| Crystal | Case | Theory | Remark | Result |
|---|---|---|---|---|
| gas-phase reaction Sb(NEt2)3 + NH3 → Sb(NH2)(NEt2)2 + HNEt2 | - | CCSD(T)//PBE0-D3(BJ) | not checked against measurements | reaction enthalpy at 298 K 4.2 kJ mol⁻¹ |
| (101) surface of α-cristobalite SiO₂ with 4.9 Q³ silanols/nm² | band of the bend of OH bonded to Si (the 2nd highest in wavenumber of 3 such; one mode per cell) at the reacting site after the step O-H* + SiMe2(NMe2)2 → O-SiMe(NMe2)2* + CH4, 1.6 nm² surface cell | rev-vdW-DF2 | not checked against measurements; the product may have lower forms | absolute IR intensity A per cell (E-field perpendicular to the surface) 5.8 km/mol |
| CH₃C(CH₂)CH₃ on N/Ti-terminated TiN(100) | - | detailed balance with unit sticking on r2SCAN+rVV10//rev-vdW-DF2 | the same calculation in rev-vdW-DF2 missed its lab check on binding energies | log10(kd/s⁻¹) for desorption at 200 °C 8.6; log10(kd/s⁻¹) for desorption at 300 °C 9.9; log10(kd/s⁻¹) for desorption at 400 °C 10.7 |
| clean W(110) surface | reaction [C2H3O2]* + HfCl4 → Cl* + [C2H3O2]HfCl3* at a full inhibitor layer of acetic acid (bound by AcOH → C2H3O2* + ½ H2; 7.4 per nm²), surface cell area 1.48 nm² | r2SCAN+rVV10 | not checked against measurements; a chelated product may be lower | energy of the adsorbed products relative to the separated reactants -1.03 eV |
| surface reaction CH₃NH₂(a) → CH₃NH(a) + H(a) on the Si termination of TiSi(210) (unit cell axes b < c < a) | - | rev-vdW-DF2 | - | transition-state N–H bond length for the bond being broken 1.54 Å; TS imaginary mode frequency with a frozen slab (absolute value) 880 1/cm; total net Bader charge of the adsorbed species in the TS geometry -0.54 e; ZPE difference between transition state and initial state -0.23 eV |
| bare Si(100), with buckled dimers (p(2×2)) | one impact of a neutral 12 eV H atom, incident along the normal, aimed at a point 0.1 Å from the middle of the widest gap between the top atoms, on a line that passes 2.00 Å from Si 1.4 Å below the top and 0.10 Å from Si 2.7 Å below the top, slab at 0 K | r2SCAN molecular dynamics | one trajectory, not a mean | maximum H penetration depth (measured from the highest target atom, negative above it) 1.86 Å; shortest distance reached between the projectile and any silicon atom 0.83 Å; largest recoil energy imparted to any one silicon atom of the target 1.73 eV |
| InGaZnO₄ (amorphous, low density, 4.75 g/cm³) | O atom (bonded to 2 In and 1 Ga; 3.07 Å from the defect) at an O vacancy (charge +2; the missing O was bonded to 3 In and 1 Ga; nearest metals In at 2.4 Å, In at 2.6 Å, Ga at 2.7 Å, In at 3.0 Å and Zn at 3.6 Å) | LAK on r2SCAN geometries | such values missed their lab check; a learned potential made the glass; the structure isn't a minimum in HSE06; includes a lasting rearrangement of the glass | C_Q (e²qQ/h) of ¹⁷O 2.68 MHz |
| Si–O bond cleavage in SiH₂(OSiH₃)–OSiH₃ (HSQ cluster model) by H2O in aqueous solution | microsolvated by 3 additional waters, in pure water, associative channel | ωB97M-V/SMD//B3LYP-D4 | this method missed its lab check | electronic part (gas phase) of the Gibbs activation barrier at 25 °C 58.3 kJ mol⁻¹; solvation contribution to the Gibbs free energy of activation (implicit solvent, 25 °C) -27.9 kJ mol⁻¹; contribution of the zero-point energy change to the free energy of activation at 25 °C -1.6 kJ mol⁻¹; thermal contribution to the activation enthalpy (excluding zero-point energy) at 25 °C -2.8 kJ mol⁻¹; −TΔS contribution to ΔG‡ at 25 °C 50.1 kJ mol⁻¹ |
| V_O–S complex near the a-Al₂O₃/a-InGaZnO₄ interface | z = 2.0 Å into amorphous Al₂O₃, with z = 0 at interface 1 | HISS | one site in one model; a lower structure may be missing; not checked against measurements | E_bind of S (isolated-atom reference, positive = stable against loss of the atom), same charge +2 with and without the atom 2.47 eV; binding energy Eb referenced to an isolated S atom, positive for a bound state, for the Fermi level at the valence band maximum of amorphous InGaZnO₄ 2.47 eV; dissociation energy for release of a free S atom, EF at midgap of a-InGaZnO₄ 2.47 eV; energy gain on capture of a free S atom (positive if bound), Fermi level at the a-InGaZnO₄ conduction band minimum 4.24 eV |
| amorphous Al₂O₃ with 7.2 OH/nm² | Mo(CO)6 adsorbed on a full inhibitor layer of hexanethiol (bound by HexSH + OH* → C6H13S* + H2O; 4.5 per nm²), in-plane cell area 1.11 nm², pressure of the gas 10 Pa | transition-state theory on ωB97M-V//r2SCAN+rVV10 | not checked against measurements; one patch of a glass that a learned potential made; the slab has a lower form; with estimated vibrations | log10 θ_mol,eq (fractional, non-reactive) at 250 °C -8.8 |
| (111) surface of rhodium carrying 1.0 Br per nm² on the terrace | etch step *RhBr2 + *Br → RhBr3(g) (the Rh is an adatom, and takes Br from the terrace), 0.99 nm² supercell | rev-vdW-DF2//r2SCAN+rVV10 | not checked against measurements; a higher saddle may lie on the way; its electronic state is in doubt; r2SCAN+rVV10's magnetism here may be an artefact | activation energy barrier 0.32 eV |
| the aqueous reaction Si(NH2)2(NHSiH3)2 + H2O → SiH3(NH2) + Si(OH)(NH2)2(NHSiH3) | undissociated molecules at 1 mol/L in pure water, no explicit solvent | LC-ωPBE-D3(BJ)/SMD//B3LYP-D4 | checked against only a few measurements | ΔG of reaction (25 °C) -33.9 kJ mol⁻¹ |
| gaseous TiCp2Cl | name: chlorobis(cyclopentadienyl)titanium | binary-encounter-Bethe (BEB) theory on Hartree-Fock orbitals with an ωB97M-V threshold | not checked against measurements; Hartree-Fock's electronic state may differ from DFT's | electron-impact total ionization cross section (TICS) at 8 eV 0.325 Å²; electron-impact total ionization cross section (TICS) at 10 eV 1.06 Å²; electron-impact total ionization cross section (TICS) at 12 eV 2.62 Å²; electron-impact total ionization cross section (TICS) at 15 eV 5.49 Å²; electron-impact total ionization cross section (TICS) at 20 eV 11.2 Å²; electron-impact total ionization cross section (TICS) at 30 eV 19.7 Å² |
| N on O's site in amorphous Ga2O3 | at an O site originally bonded to Ga at 1.84 Å, Ga at 1.84 Å, Ga at 1.91 Å | DFT (r2SCAN) | a learned potential made the glass; not checked against measurements, and a related check on crystals missed; one site in one model; may include the glass's own relaxation | (+1/−1) thermodynamic transition level above the valence band edge 0.74 eV |
| ferroelectric o-phase (Pca21) Hf₀.₅Zr₀.₅O₂ (111) layer between two grounded Ru (0001) contacts | 6 cation planes thick, ordered alloy, hcp Ru strained to fit the film, abrupt single-domain model, polarization counted from cubic fluorite, polarized from bottom to top, with one added H atom in the top electrode, one per 45 Å², neutral cell, planes counted from the interface that the polarization points away from | r2SCAN+rVV10 | not checked against measurements | cation–anion polar displacement along the film normal in cation plane 1 0.16 Å; cation–anion polar displacement along the film normal in cation plane 2 0.19 Å; cation–anion polar displacement along the film normal in cation plane 3 0.18 Å; cation–anion polar displacement along the film normal in cation plane 4 0.18 Å; cation–anion polar displacement along the film normal in cation plane 5 0.18 Å; cation–anion polar displacement along the film normal in cation plane 6 0.23 Å |
| BuOH adsorbed on Ru(0001), with a quarter layer of O in hcp hollows (2×2) | intact molecule, surface coverage 0.99 nm^-2 | vdW-DF2 | not checked against measurements | adsorption energy, negative when adsorption is favourable -1.01 eV |